{"compound": "AlIr", "space_group": "Pm-3m, no. 221", "system": "Au substituting for Ir", "method": "DFT-r2SCAN", "q_Bader(Au) [e]": -1.72, "magnetic moment on the Au atom [μB]": 0, "Ω_rel [Å³]": 5.0, "shortest Au-Al interatomic distance [angstrom]": 2.62, "shortest Au-Ir interatomic distance [angstrom]": 3.03}
{"compound": "palladium silicide (Pd2Si)", "space_group": "P-62m, no. 189", "system": "Au interstitial migration", "method": "DFT-r2SCAN", "Q_B(Au, TS) from Bader charge analysis [e]": -0.46, "Au magnetic moment at the saddle point [μB]": 0, "relaxation volume at the saddle point [Å³]": 35.6, "minimum Au-Si distance at the transition state [angstrom]": 2.43, "minimum Au-Pd distance at the transition state [angstrom]": 2.57}
{"compound": "Ta5N6", "space_group": "P6_3/mcm, no. 193", "system": "Au substituting for Ta, lowest-energy inequivalent site", "method": "DFT-r2SCAN", "q_Bader(Au) [e]": 0.45, "magnetic moment on the Au atom [μB]": 0, "Ω_rel [Å³]": 6.5, "shortest Au-N interatomic distance [angstrom]": 2.29, "shortest Au-Ta interatomic distance [angstrom]": 2.82}
{"compound": "iridium dioxide (IrO2)", "space_group": "P4_2/mnm, no. 136", "system": "Au interstitial migration", "method": "DFT-r2SCAN", "remark": "a structure wasn't relaxed in its final electronic state", "Q_B(Au, TS) from Bader charge analysis [e]": 0.61, "Au magnetic moment at the saddle point [μB]": 0, "relaxation volume at the saddle point [Å³]": 14.2, "minimum Au-O distance at the transition state [angstrom]": 2.09, "minimum Au-Ir distance at the transition state [angstrom]": 2.47}
{"compound": "molybdenum phosphide (MoP)", "space_group": "P-6m2, no. 187", "system": "Au interstitial migration", "method": "DFT-r2SCAN", "Q_B(Au, TS) from Bader charge analysis [e]": -0.62, "Au magnetic moment at the saddle point [μB]": 0, "relaxation volume at the saddle point [Å³]": 22.9, "minimum Au-P distance at the transition state [angstrom]": 2.27, "minimum Au-Mo distance at the transition state [angstrom]": 2.49}